Computed values

hybrid DFT (HSE06) gives a regular Si–Si bond with 2 extra H near the interface of SiO2 on Si0.5Ge0.5(001) strained to the silicon lattice (distance from interface 1 into the Si0.5Ge0.5: 1.6 Å) (remark: one site in one model; shallow levels aren't counted; includes a wider rearrangement of the stack; its depth differs with its charge) a stable charge across the gap of Si0.5Ge0.5 of 0.00 e.